DFT results

(1 1 0) tetragonal Co₄Pt₅Ni surface in P4/mmm, 7.5 Å thick film / PBEsol / E_vac − E_F: 5.26 eV